Simulation summary

HSE06 ΔSCF on r2SCAN geometries gives C on O's site next to C on O's site in alpha-quartz SiO2 (P3221) (charge 0, atom: C with 1 C at 1.39 Å and 2 Si at 1.86 to 1.89 Å, part of the defect) (remark: such values missed their lab check) a core-level C 1s binding-energy shift (relative to C on Si's site at charge 0) of -7.99 eV.